Calculated properties

When CrSSe [P3m1] (+1% biaxial strain in the (0001) plane) is calculated with rev-vdW-DF2, the lattice constant a is 3.425 Å, the lattice constant c is 21.79 Å, the density is 4.892 g/cm³, the mean distance to the nearest neighbour is 2.401 Å, the shortest distance from Cr to its first shell of neighbours is 2.327 Å and the longest distance from Cr to its first shell of neighbours is 2.508 Å.

When ZrGa2BaO6 [R32] is calculated with DFT-PBEsol, the lattice constant a is 5.480 Å, the lattice constant c is 13.37 Å, the density is 6.650 g/cm³ and the mean distance to the nearest neighbour is 2.030 Å.

We ran DFT-PBEsol on Al4PSbAs2 [I-4] (ε_biax = +1.6% in the (001) plane) and found that its lattice constant a is 5.841 Å, its lattice constant c is 11.28 Å, its density is 3.541 g/cm³, its mean distance to the nearest neighbour is 2.459 Å, its shortest distance from As to its first shell of neighbours is 2.464 Å and its longest distance from As to its first shell of neighbours is 2.503 Å.

When Ga2FeTe4 [P-42m] (ε_biax = +1% in the (001) plane) is calculated with DFT-PBE, the lattice constant a is 6.034 Å, the lattice constant c is 6.034 Å, the density is 5.333 g/cm³, the mean distance to the nearest neighbour is 2.626 Å, the shortest distance from Te to its first shell of neighbours is 2.599 Å and the longest distance from Te to its first shell of neighbours is 2.694 Å.

We ran DFT (LDA) on Ti3NbSe8 [P-4m2] (at 1 GPa) and found that its lattice constant a is 4.366 Å, its lattice constant c is 12.60 Å, its density is 6.006 g/cm³, its mean distance to the nearest neighbour is 2.530 Å and its mean distance from the Nb site to its 4 nearest neighbours is 2.545 Å.

When InMg5 [P-62m] (ε_biax = +0.8% in the (0001) plane) is calculated with DFT-PBE, the lattice constant a is 5.601 Å, the lattice constant c is 5.116 Å, the density is 2.824 g/cm³, the mean distance to the nearest neighbour is 3.167 Å, the shortest distance from In to its first shell of neighbours is 3.167 Å and the longest distance from In to its first shell of neighbours is 3.234 Å.

In the lab, In2Pt (CaF2 type, Fm-3m) at ambient pressure shows a = 6.36 Å. In the lab, In2Pt (damiaoite, Fm-3m) at ambient pressure shows a density of 10.94 g/cm³. When In2Pt [Fm-3m] (at 3 GPa) is calculated with DFT-PBEsol, the lattice constant a is 6.319 Å, the density is 11.18 g/cm³, the mean distance to the nearest neighbour is 2.736 Å, the shortest distance from In to its first shell of neighbours is 2.736 Å, the longest distance from In to its first shell of neighbours is 2.736 Å and the change in volume is -2.523 %.

We ran DFT-PBEsol on Al5BN6 [R3] (uniaxial strain ∥ [0001]: -1.2%) and found that its lattice constant a is 5.258 Å, its lattice constant c is 14.35 Å, its density is 3.333 g/cm³, its mean distance to the nearest neighbour is 1.756 Å, its shortest distance from B to its first shell of neighbours is 1.632 Å and its longest distance from B to its first shell of neighbours is 1.641 Å.

When Cu3AgTi4 [Amm2] is calculated with DFT-PBEsol, the lattice constant a is 3.111 Å, the lattice constant b is 6.251 Å, the lattice constant c is 11.91 Å, the density is 7.026 g/cm³, the mean distance to the nearest neighbour is 2.594 Å and the shortest distance from Ag to its first shell of neighbours is 2.658 Å.

We ran PBE+U on Cr2MgSi2O8 [P-3c1] and found that its lattice constant a is 5.017 Å and its lattice constant c is 15.02 Å.

We ran DFT-PBEsol on SnGe6Si [P3m1] (uniaxial strain ∥ [0001]: +1.5%) and found that its lattice constant a is 4.049 Å, its lattice constant c is 13.54 Å, its density is 5.032 g/cm³, its mean distance to the nearest neighbour is 2.480 Å, its shortest distance from Ge to its first shell of neighbours is 2.457 Å and its longest distance from Ge to its first shell of neighbours is 2.573 Å.

We ran DFT-PBEsol on SnZrSr2O6 [Pmm2] (at 6 GPa) and found that its lattice constant a is 4.063 Å, its lattice constant b is 8.063 Å, its lattice constant c is 4.065 Å, its density is 6.000 g/cm³, its mean distance to the nearest neighbour is 2.176 Å and its mean distance from the Sn site to its 6 nearest neighbours is 2.020 Å.

We ran DFT-PBE on a 2D sheet of W2S3Se (uniaxially strained by +2% along a shortest lattice vector) and found that its lattice constant a is 3.282 Å, its lattice constant b is 5.545 Å, its mean distance to the nearest neighbour is 2.434 Å, its height between the outermost atoms is 3.285 Å, its shortest distance from Se to its first shell of neighbours is 2.542 Å and its longest distance from Se to its first shell of neighbours is 2.554 Å.

We ran DFT-PBEsol on ZnZrO3 [Pm-3m] (at 6 GPa) and found that its lattice constant a is 4.029 Å, its density is 5.196 g/cm³, its mean distance to the nearest neighbour is 2.181 Å and its mean distance from the Zn site to its 12 nearest neighbours is 2.849 Å.

When LiSbCr2O6 [Cmm2] is calculated with PBE+U, the lattice constant a is 7.192 Å, the lattice constant b is 7.735 Å and the lattice constant c is 4.525 Å.

When MnSnO3 [R3c] (+1% biaxial strain in the (0001) plane) is calculated with DFT-PBEsol, the lattice constant a is 5.417 Å, the lattice constant c is 13.92 Å, the density is 6.244 g/cm³, the mean distance to the nearest neighbour is 2.068 Å, the shortest distance from Sn to its first shell of neighbours is 2.067 Å and the longest distance from Sn to its first shell of neighbours is 2.138 Å.

We ran DFT-PBE on NbTi2N3 [P-3m1] and found that its lattice constant a is 3.035 Å, its lattice constant c is 7.522 Å, its density is 6.385 g/cm³, its mean distance to the nearest neighbour is 2.137 Å, its shortest distance from N to its first shell of neighbours is 2.119 Å and its longest distance from N to its first shell of neighbours is 2.207 Å.

We ran DFT-PBE on AlInSe3 [R-3c] and found that its lattice constant a is 6.797 Å, its lattice constant c is 17.68 Å, its density is 5.334 g/cm³, its mean distance to the nearest neighbour is 2.585 Å, its shortest distance from Al to its first shell of neighbours is 2.583 Å and its longest distance from Al to its first shell of neighbours is 2.583 Å.

We ran DFT (r2SCAN) on PtTiZr2Si4 [Pm] (ε_biax = -1% in the (001) plane) and found that its lattice constant a is 4.961 Å, its lattice constant b is 3.699 Å, its lattice constant c is 7.314 Å, its density is 6.652 g/cm³, its mean distance to the nearest neighbour is 2.495 Å and its shortest distance from Pt to its first shell of neighbours is 2.401 Å.

When Ru (P63/mmc) is measured, a = 2.704, c = 4.281 Å (293 K) and the density is 12.36 g/cm³ (hcp, 293 K, X-ray diffraction). We ran DFT-PBEsol on hexagonal close-packed Ru and found that its lattice constant a is 2.689 Å, its lattice constant c is 4.250 Å, its density is 12.61 g/cm³, its mean distance to the nearest neighbour is 2.632 Å, its shortest distance from Ru to its first shell of neighbours is 2.632 Å and its longest distance from Ru to its first shell of neighbours is 2.689 Å.

We ran DFT-PBEsol on Fe9PtSn2 [Cmmm] (+2.4% uniaxial strain along [100]) and found that its lattice constant a is 5.386 Å, its lattice constant b is 15.93 Å, its lattice constant c is 3.646 Å, its density is 9.930 g/cm³, its mean distance to the nearest neighbour is 2.611 Å and its shortest distance from Pt to its first shell of neighbours is 2.594 Å.

We ran rev-vdW-DF2 on MoW2NbSe8 [Pmm2] (uniaxial strain ∥ [001]: -1%) and found that its lattice constant a is 3.350 Å, its lattice constant b is 12.95 Å, its lattice constant c is 5.731 Å, its density is 7.939 g/cm³, its mean distance to the nearest neighbour is 2.546 Å and its shortest distance from Se to its first shell of neighbours is 2.534 Å.

We ran rev-vdW-DF2 on WPtSe4 [P2/m] and found that its lattice constant a is 5.554 Å, its lattice constant b is 3.547 Å, its lattice constant c is 6.572 Å, its density is 8.915 g/cm³, its mean distance to the nearest neighbour is 2.542 Å and its β of the conventional cell is 91.80 °.

We ran rev-vdW-DF2 on Zn2SnMgO4 [Cm] (uniaxial strain ∥ [001]: +4.5%) and found that its lattice constant a is 4.909 Å, its lattice constant b is 4.218 Å, its lattice constant c is 10.21 Å, its density is 5.485 g/cm³, its mean distance to the nearest neighbour is 2.046 Å and its shortest distance from Sn to its first shell of neighbours is 2.142 Å.

When AlIn2N3 [Cmc21] (uniaxial strain ∥ [010]: -1%) is calculated with DFT-PBEsol, the lattice constant a is 10.22 Å, the lattice constant b is 5.802 Å, the lattice constant c is 5.459 Å, the density is 6.128 g/cm³, the mean distance to the nearest neighbour is 1.980 Å and the shortest distance from In to its first shell of neighbours is 2.147 Å.

When AlCuLa2 [P4/mmm] is calculated with DFT-PBE, the lattice constant a is 3.668 Å, the lattice constant c is 7.731 Å, the density is 5.881 g/cm³ and the mean distance to the nearest neighbour is 3.215 Å.

When Ni3PdSiGe3 [Pm] is calculated with DFT-PBEsol, the lattice constant a is 5.438 Å, the lattice constant b is 3.407 Å, the lattice constant c is 5.831 Å, the density is 8.122 g/cm³, the mean distance to the nearest neighbour is 2.344 Å and the β of the conventional cell is 90.26 °.

In the lab, unstrained SiC (4-layer polytype, P63mc) shows a density of 3.2 g/cm³ (ceramic, sintered, mixed 4H/6H, powder with 1.69 wt% O). In the lab, unstrained SiC (4H, P63mc) shows a = 3.073, c = 10.05 Å. We ran DFT-PBE on 4H-SiC [P63mc] (+1.5% biaxial strain in the (0001) plane) and found that its lattice constant a is 3.140 Å, its lattice constant c is 10.10 Å, its density is 3.087 g/cm³, its mean distance to the nearest neighbour is 1.905 Å, its shortest distance from Si to its first shell of neighbours is 1.901 Å and its longest distance from Si to its first shell of neighbours is 1.918 Å.

When Zn4CuMgO6 [P3m1] is calculated with DFT-PBE, the lattice constant a is 3.279 Å, the lattice constant c is 15.81 Å, the density is 5.024 g/cm³, the mean distance to the nearest neighbour is 1.990 Å, the shortest distance from O to its first shell of neighbours is 1.978 Å and the longest distance from O to its first shell of neighbours is 2.040 Å.

We ran DFT-PBEsol on Sc5In2N7 [I4/mmm] (-2.25% biaxial strain in the (001) plane) and found that its lattice constant a is 3.123 Å, its lattice constant c is 32.40 Å, its density is 5.807 g/cm³, its mean distance to the nearest neighbour is 2.208 Å, its shortest distance from In to its first shell of neighbours is 2.208 Å and its longest distance from In to its first shell of neighbours is 2.390 Å.

As measured, ZnS (P63mc) has a = 3.82, c = 18.71 Å (6H) and a density of 4.099 g/cm³ (6H). We ran DFT-PBE on 6H-ZnS [P63mc] and found that its lattice constant a is 3.848 Å, its lattice constant c is 18.88 Å, its density is 4.011 g/cm³, its mean distance to the nearest neighbour is 2.357 Å, its shortest distance from S to its first shell of neighbours is 2.356 Å and its longest distance from S to its first shell of neighbours is 2.361 Å.

As measured, unstrained PBr3 (Pnma) has a density of 3.47 g/cm³ (from unit cell). We ran r2SCAN+D3(BJ) on PBr3 [P63] (ε_biax = -1% in the (0001) plane) and found that its lattice constant a is 6.581 Å, its lattice constant c is 7.063 Å, its density is 3.393 g/cm³, its mean distance to the nearest neighbour is 2.237 Å, its shortest distance from Br to its first shell of neighbours is 2.237 Å and its longest distance from Br to its first shell of neighbours is 2.237 Å.